1. K₂TiH₆ (space group #189): MS2 conduction-band effective mass 2.35 m_e
2. CoIrGe₂ (space group #31), -2% [010] uniaxial strain: r²SCAN calculated band gap 0.00 eV
3. FeAsF₆ (space group #148): r2SCAN+rVV10 (remark: not the ground state) hole eff. mass (directional harmonic avg.) 1.092 m_e, largest atomic spin magnetic moment 4.151 μ_B
4. Sr₂GeSe₃ (space group #164): MS0 volume per atom 28.5 Å3/atom
5. Ba₂Cd₂P₂O (space group #139): HSE E_form -0.96 eV atom⁻¹
6. RbIrF₆ (space group #166), in the KIrF₆ lattice: GGA-PBEsol magnetic moment 0.25 μ_B/atom
7. Zr4SiC2Sb (space group P-6m2): GGA-PBEsol wavenumber of the lowest-lying optical phonon at the Brillouin zone centre (negative if imaginary) 81.27 cm^-1
8. cubic LiZnSb: GGA-PBEsol (remark: without LO-TO splitting) highest optical phonon frequency at Γ 291 cm^-1